DFT results

Formula; Case; Method; Remark; Result
freestanding (100)-oriented HfO₂ thin film 6 cation layers thick, cut from the ferroelectric orthorhombic Pca2_1 phase; scandium substituted for hafnium in the outermost cation layer, 2 Sc and 1 oxygen vacancy per 51 Å² (1×2) cell, bare surfaces, polar axis along c; one-shot HSE06 on r²SCAN+rVV10 orbitals and geometries; not checked against measurements; solution energy (taking up bixbyite Sc2O3 and giving off monoclinic HfO2) 0.005 eV per Sc
unsupported w-GaN(0001) film (P6_3mc, 7 cation layers); 2 × 2, OH⁻ and H⁺ adsorbed on the positive and negative faces respectively, 3 of each per cell, 1 Sc for Ga per 35 Å² cell in the outermost cation layer on the negative side; LDA on r²SCAN+rVV10 geometries; not checked against measurements; solution energy (taking up rock-salt ScN and giving off wurtzite GaN) 1.275 eV per Sc
freestanding (100)-oriented ZrO₂ thin film 6 cation layers thick, cut from the ferroelectric orthorhombic Pca2_1 phase; c-polar, 1×2 surface cell (51 Å²), clean faces, 2 Sc_Zr + 1 V_O, in the middle of the film; LDA on r²SCAN+rVV10 geometries; "not checked against measurements; includes a rearrangement of a face"; "solution energy (taking up bixbyite Sc2O3 and giving off monoclinic ZrO2) 0.515 eV per Sc; magnitude of the change on doping in the vacuum-level step 0.17 eV"
free-standing TiO₂ in the rutile structure (P42/mnm, (110) slab, thickness = 6 cation layers); 2×1 cell, bare, 2 Sc on Ti sites and 1 O vacancy per 38 Å² cell, dopants in the middle layers; r²SCAN on r²SCAN+rVV10 geometries; not checked against measurements; "solution energy (taking up bixbyite Sc2O3 and giving off rutile TiO2) 1.096 eV per Sc; magnitude of the change on doping in the vacuum-level step 0.11 eV"
a free-standing (101) film of 6 cation layers cut from tetragonal (P42/nmc) Hf0.5Zr0.5O2; indexed on a 3.6 × 3.6 × 5.2 Å cell, Hf and Zr in alternate planes, bare, doped with 2 Sc for Hf and 1 O vacancy per 45 Å² cell, dopants in the outermost cation layer; LDA on r²SCAN+rVV10 geometries; "not checked against measurements; the doped film is only metastable"; "solution energy (taking up bixbyite Sc2O3 and giving off monoclinic HfO2) -0.051 eV per Sc; change on doping in the vacuum-level step (face near the dopants minus far face) -0.24 eV"